| Crystal | Symmetry | Theory | Share of the conduction edge's spins on one axis in HSE06 [%] | Spin splitting at the conduction edge in HSE06 [meV] | Band gap with spin-orbit coupling in HSE06 [eV] | Spin splitting at the valence edge in HSE06 [meV] | Linear coefficient of the conduction edge's spin splitting in HSE06 [eV Å] | Overall share of the conduction edge's spins on one axis in HSE06 [%] |
|---|---|---|---|---|---|---|---|---|
| CsPbF3 | Ima2 | HSE06 with spin-orbit coupling | 88 | 58 | 4.68 | 34 | 0.50 | 75 |